First-principles data

HSE06 predicts that lead diselenide (PbSe2) (#60) has a theoretical band gap of 0.64 eV.
vdW-DF-C09 gives Pb3SeSi (#74) a theoretical band gap of 0.00 eV.
r²SCAN gives Co2Sn3Y3 (#12) (-0.75% biaxial strain in the (001) plane) a theoretical band gap of 0.00 eV.
GGA-PBEsol predicts that Al4CuRu (#12) (-1.5% uniaxial strain along [100]) has a theoretical band gap of 0.00 eV.
r²SCAN predicts that H4Mg2Pd (#139) has a theoretical band gap of 0.00 eV.
HSE06 predicts that Ag2AlNb3Ru6 (#71) has a theoretical band gap of 0.00 eV.
r2SCANh gives HfSSe7Sn3 (#156) a theoretical band gap of 1.28 eV.
HSE06 predicts that C4H12F4O2Te2Pb2 (P-1) (at 4.5 GPa) has a theoretical band gap of 4.14 eV.